First-principles data

InF$_{3}$(01$\bar{1}$2) slab, ligand transfer F* + HI → I* + HF, which hands I to a top In atom (originally bonded to 6 F), surface unit cell of 1.17 nm² by ωB97M-V//r2SCAN+rVV10 (remark: r2SCAN+rVV10 missed its lab check on barriers; a more strongly bound state lies off this path) -> overall barrier (largest rise from any state to a later one, desorption included) 0.44 eV